[r²SCAN+rVV10] keatite (SiO2) [P43212], Fe substituting for Si (site 1 of 2), 1 in 12 (remark: doubtful: it relaxed to a cell whose proportions differ from the given one's by over 8%): substitution energy E_sub = 6.5 eV
[HSE06 hybrid DFT] Ge₂SnZr₅ [Fmmm, orthorhombic], antimony substitutional on germanium, 1 in 8: substitution energy E_sub = 0.2 eV
[vdW-DF-C09] orthorhombic BaO₃Ti, arsenic substitutional on titanium, 1 in 6 (remark: doubtful: it includes the strain energy of another functional's geometry): substitution energy E_sub = 7.7 eV
[optB88-vdW] chalcopyrite CuGaSe₂ [I4̄2d, tetragonal], gold substitutional on copper, 1 in 10 (remark: doubtful: it includes the strain energy of another functional's geometry): substitution energy E_sub = 0.8 eV
[MACE-MPA-0 (machine-learned potential)] In2S3 [I41/amd], Pb substituting for In (site 2 of 3), 1 in 16: substitution energy E_sub = 0.8 eV
[DFT (PBEsol)] S₄Te₂VZr₂, phosphorus substitutional on tellurium (next to 2 V and 1 Zr) in a sheet, 1 in 6: substitution energy E_sub = 0.6 eV
[DFT-LDA] AlCl₆Co, zinc substitutional on cobalt in a sheet, 1 in 4 (remark: doubtful: it includes the strain energy of another functional's geometry): substitution energy E_sub = 1.4 eV
[HSE06 hybrid DFT] NiAs-type CuSn [P6₃/mmc, hexagonal], gold substitutional on copper, 1 in 16: substitution energy E_sub = -0.3 eV